With r2SCAN, we obtain for Cs3In2KO8Sc2 [C2/m, no. 12] an energy of mixing from K2ScInO4 and Cs2ScInO4 in the P2/m structure of 15.72 meV/atom.